| formula | case | theory | remark | log10 of the fraction of impinging molecules that react at 250 °C |
|---|---|---|---|---|
| bare TiN(100) | reaction [C4H10O3P]* + Ru(tmm)(CO)3 → [C4H10O3P]Ru(tmm)(CO)2* + CO (Ru(tmm)(CO)3 = tricarbonyl(trimethylenemethane)ruthenium) at a full inhibitor layer of butylphosphonic acid (bound by BuPO3H2 → PC4H10O3* + ½ H2; 5.6 per nm²), 1.78 nm² cell, gas at 10 Pa | transition-state theory on r²SCAN+rVV10 | not checked against measurements; from a constrained structure, not a true saddle; with estimated vibrations | -92.1 |